Simulation summary

1. AgBiCu2F8 in I422, no. 97: r²SCAN+U net magnetic moment μ 0.00 μB per atom
2. K2Cu2NpTe4 in C2/m, no. 12: r²SCAN+rVV10 net magnetic moment μ 0.00 μB per atom
3. Ba2PuTcO6 in Fm-3m, no. 225: r²SCAN net magnetic moment μ 0.00 μB per atom
4. Y2ScGe2 in Immm: r²SCAN net magnetic moment μ 0.00 μB per atom
5. PuTe3 in Cmcm: r²SCAN+rVV10 net magnetic moment μ 1.21 μB per atom
6. TiNb2Te6 in C2/m, no. 12: r²SCAN+rVV10 net magnetic moment μ 0.13 μB per atom
7. GdLu(PO4)2 in I-4m2, no. 119: r²SCAN net magnetic moment μ 0.58 μB per atom
8. CrPuS3 in Pnma, no. 62: r²SCAN net magnetic moment μ 1.00 μB per atom
9. RuOF in P42/m: r²SCAN net magnetic moment μ 0.00 μB per atom
10. Y11Co4Al9 in Cmmm, no. 65: r²SCAN net magnetic moment μ 0.00 μB per atom
11. KPuSn2F8 in P-1: r²SCAN net magnetic moment μ 0.42 μB per atom
12. MnP2O7 in P-1: r²SCAN+U net magnetic moment μ 0.30 μB per atom
13. AuSO4 in C2/c: r²SCAN net magnetic moment μ 0.00 μB per atom
14. K4Pa3USe8 in R-3m, no. 166: r²SCAN+rVV10 net magnetic moment μ 0.00 μB per atom
15. LiBaCeSe3 in Cmcm, no. 63: r²SCAN+rVV10 net magnetic moment μ 0.00 μB per atom
16. NiPdPtAl in I-4m2, no. 119: r²SCAN net magnetic moment μ 0.14 μB per atom